Calculated properties

DFT-r2SCAN run on La4MgZn2Al (R-3m) finished: Fermi-level density of states = 1.08 per eV per atom
DFT-r2SCAN run on Pt14FeNb (P4/mmm) finished: Fermi-level density of states = 0.93 per eV per atom
DFT-r2SCAN run on Cu5Pt3 (Cmmm) finished: Fermi-level density of states = 0.45 per eV per atom
r2SCAN+rVV10 run on VRhSe4 (Pmn21) finished: Fermi-level density of states = 0.23 per eV per atom
DFT-r2SCAN run on Cu4Zr2YGe4 (Immm) finished: Fermi-level density of states = 0.38 per eV per atom
DFT-r2SCAN run on Zn8Y3 (Immm) finished: Fermi-level density of states = 0.55 per eV per atom
r2SCAN+rVV10 run on Ba2CaYTe4 (P2/m) finished: Fermi-level density of states = 0.28 per eV per atom
DFT-r2SCAN run on Sn8Au3Pd2 (P2/m) finished: Fermi-level density of states = 0.37 per eV per atom
DFT-r2SCAN run on Rh3Ca2SrO8 (R3m) finished: Fermi-level density of states = 0.085 per eV per atom
DFT-r2SCAN run on AuNi2Sc5 (I4/mcm) finished: Fermi-level density of states = 0.91 per eV per atom
DFT-r2SCAN run on NiTi4Zr (P4/mmm) finished: Fermi-level density of states = 0.97 per eV per atom
DFT-r2SCAN run on Pt3RhLa2Sb4 (P-4m2) finished: Fermi-level density of states = 0.40 per eV per atom
DFT-r2SCAN run on Sn2ZnMgSr (P4/nmm) finished: Fermi-level density of states = 0.24 per eV per atom
DFT-r2SCAN run on FeNi3 (C2/m) finished: Fermi-level density of states = 0.95 per eV per atom
DFT-r2SCAN run on HfCrMn (Imma) finished: Fermi-level density of states = 0.81 per eV per atom
DFT-r2SCAN run on CdPdGd (P-62m) finished: Fermi-level density of states = 0.60 per eV per atom